{"compound": "orthorhombic YTi2O5", "space_group": "Pmn2_1", "method": "r2SCAN+U", "E_f [eV per atom]": -3.44}
{"compound": "monoclinic ScIn3Se6", "space_group": "P2_1/m", "method": "r2SCAN+rVV10", "E_f [eV per atom]": -0.97}